## trigonal NbTi2Si2C5 (#156)
AM05 results
formation energy: 0.02 eV/atom

## orthorhombic Cs3NbSe2Te2 (#42)
optB88-vdW results
remark: doubtful: it includes the strain energy of another functional's geometry
formation energy: -1.09 eV/atom

## trigonal LiAlPb2O6 (#162)
PBEsol results
formation energy: -1.46 eV/atom

## monoclinic Ga2SSe2 (#9)
PET-OMat-S (machine-learned potential) results
formation energy: -0.61 eV/atom

## monoclinic Ba4Sn2Bi5 (#10)
r2SCAN results
formation energy: -0.80 eV/atom

## trigonal PbMgZn2Te4 (#156)
PBEsol results
formation energy: -0.39 eV/atom

## CaAuGa6 (P4/mmm)
r2SCAN results
formation energy: -0.35 eV/atom

## 1T-titanium(IV) telluride (#164)
LDA results
formation energy: -0.74 eV/atom
experimental value: formation enthalpy -50.9 kcal/mol

## HfRuSi (P-62m)
mBEEF results
formation energy: -0.94 eV/atom

## rhombohedral Hf2LuCo9 (#166)
PET-OMat-S (machine-learned potential) results
formation energy: -0.29 eV/atom

## LaIrSn2 (Cmcm)
HSE06 results
remark: doubtful: it includes the strain energy of another functional's geometry
formation energy: -0.82 eV/atom

## tetragonal SrLiZnAs2 (#119)
PBEsol results
formation energy: -0.72 eV/atom

## monoclinic CdHfNbC (#10)
HSE06 results
formation energy: -0.54 eV/atom

## rhombohedral Ta3Ti3Ir2 (#155)
HSE06 results
formation energy: -0.64 eV/atom

## trigonal Ag4Cu5Al3 (#156)
HSE06 results
formation energy: -0.06 eV/atom

## tetragonal CoPtAg2Al4 (#99)
r2SCAN results
formation energy: -0.38 eV/atom

## monoclinic In4AlN3P2 (#8)
r²SCAN+SOC results
remark: doubtful: it includes the strain energy of another functional's geometry
formation energy: -0.28 eV/atom

## rhombohedral PtNi3Se6 (#146)
rVV10 results
formation energy: -0.22 eV/atom

## tetragonal Cd2PbSiAs4 (#121)
MS0 results
remark: doubtful: it includes the strain energy of another functional's geometry
formation energy: -0.03 eV/atom

## rhombohedral Y3C (#166)
PET-OMat-S (machine-learned potential) results
formation energy: -0.20 eV/atom

## HfPtSnS6 (Cm)
PET-OMAD-S (machine-learned potential) results
remark: doubtful: it includes the strain energy of another functional's geometry
formation energy: -0.79 eV/atom

## Hf6Zn4CdSi (Cmmm)
HSE06 results
formation energy: -0.16 eV/atom

## orthorhombic LiCa5Ag5Sn (#44)
MACE-MPA-0 (machine-learned potential) results
formation energy: -0.35 eV/atom

## LaYAgAl (P4mm)
r2SCAN results
formation energy: -0.38 eV/atom